With r2SCAN, we obtain for Ga6 Ge5 (space group No. 167) a reflectance (450 nm) of 66 %, a reflectance (550 nm) of 64 %, a reflectance (633 nm) of 65 % and a reflectance (650 nm) of 65 %. Calculations on Ba1 Sn2 (space group No. 227) with r2SCAN yield a reflectance (450 nm) of 50 %, a reflectance (550 nm) of 58 %, a reflectance (633 nm) of 68 % and a reflectance (650 nm) of 68 %. Calculations on Fe2Ni7 (space group P-31m) with r2SCAN yield a reflectance (450 nm) of 64 %, a reflectance (550 nm) of 66 %, a reflectance (633 nm) of 67 % and a reflectance (650 nm) of 68 %. With r2SCAN, we obtain for C15 Laves phase GdRu2 (space group No. 227) a reflectance (450 nm) of 61 %, a reflectance (550 nm) of 71 %, a reflectance (633 nm) of 71 % and a reflectance (650 nm) of 71 %.